DFT results

a free-standing (111) film of 8 cation layers cut from polar orthorhombic (Pca21) Hf0.5Zr0.5O2, polar axis c, Hf and Zr in alternate planes, bare | r²SCAN+rVV10 (remark: not checked against measurements) | interlayer separation Δz between cation planes 7 and 8 (plane 1 at the positive polar surface): 2.951 Å